Simulation summary

YZrO2N (space group R3m) | HSE06 | theoretical energy gap: 3.05 eV
Li3AlO3 (space group P-31m) | HSE06 | theoretical energy gap: 6.34 eV